Simulation summary

| formula | symmetry | method | conduction-band effective mass [m0] |
|---|---|---|---|
| Cd1 Mg2 Se4 Zn1 | No. 115 | r2SCAN meta-GGA | 0.17 |